Simulation summary

Within DFT-PBEsol, Sr3Cd2SnGe [Imm2] is found to have an average volume per atom of 30.7 Å³ per atom.
CdCoC4N4Se4 [I-4] was studied in DFT-PBEsol, where its electron effective mass equals 2.19 m_0.
Within hybrid DFT (HSE06), ordered SnSe0.5Te0.5 [Pmn2_1] (in the unit cell of Ge2SeTe) is found to have a computed bandgap of 0.00 eV.
Within DFT (LDA), HfTiNi2Ge4 [P4mm] (remark: doubtful: it includes the strain energy of another functional's geometry) is found to have a formation energy from the elements of -0.56 eV/atom.
Sr3BiO6 [R-3] was studied in SCAN (remark: doubtful: it includes the strain energy of another functional's geometry), where its formation energy from the elements equals -2.18 eV/atom.
Ge3SiC2 [Imm2] was studied in GFN1-xTB (tight binding) (remark: without LO-TO splitting), where its highest phonon wavenumber at q = 0 (without LO–TO splitting) equals 669 cm-1.
Within rVV10, CSe2 [Cmce] is found to have an orientationally averaged effective hole mass (harmonic average) of 0.632 m_0.
Within PET-OMat-S (machine-learned potential), MgZn4SSe4 [I-4m2] is found to have an elastic constant C44 of 32.67 GPa, a ν (Hill average) of 0.303, a vL (polycrystal) of 4.448 km/s, a vt (polycrystal) of 2.362 km/s and a Debye temperature from elastic constants of 274.3 K.